Simulation summary

| Formula | Space group | System | Theory | Bulk modulus [GPa] | observed |
|---|---|---|---|---|---|
| Cu<sub>5</sub>Ag | No. 164 | - | EAM (force field) | 116 | - |
| NbS<sub>2</sub> | No. 205 | - | r²SCAN+D3(BJ) | 130 | NbS2 (phase not stated): bulk modulus = 57 GPa |
| ordered Ga<sub>2</sub>S<sub>0.5</sub>Te<sub>2.5</sub> | No. 12 | - | MACE-MPA-0 (machine-learned potential) | 27 | - |
| ordered AlSe<sub>0.5</sub>S<sub>0.5</sub> | No. 10 | - | r2SCAN | 38 | - |
| CoCuCl<sub>3</sub>Br | No. 1 | - | PET-OMat-S (machine-learned potential) | 6 | - |
| CoBaC<sub>2</sub>O<sub>6</sub> | No. 166 | - | MACE-MPA-0 (machine-learned potential) | 70 | - |
| PdK<sub>2</sub>S<sub>2</sub> | No. 55 | - | PBEsol | 36 | - |
| MoHf<sub>2</sub>SiC<sub>4</sub> | No. 156 | P3m1 order with 30% unlike pairs | PET-MAD-S 1.6 (machine-learned potential) | 170 | - |
| Be3HgZn3Te7 | R3m | - | SevenNet-0 (machine-learned potential) | 46 | - |
| Pd<sub>5</sub>Ru<sub>4</sub> | No. 139 | - | HSE06 | 237 | - |
| CdIr<sub>7</sub> | No. 225 | on the lattice of Ir7Ga | SevenNet-0 (machine-learned potential) | 331 | - |
| Li2CdSiS2Se2 | Cc | - | SevenNet-l3i5 (machine-learned potential) | 36 | - |
| IrSeF | No. 156 | - | r²SCAN+D3(BJ) | 62 | - |
| ordered In<sub>0.5</sub>Ga<sub>0.5</sub>N | No. 26 | - | r2SCAN | 164 | - |
| LiNa<sub>5</sub>SbAs | No. 160 | - | PET-OMat-S (machine-learned potential) | 18 | - |
| CS<sub>2</sub> | No. 136 | - | optB88-vdW | 7 | - |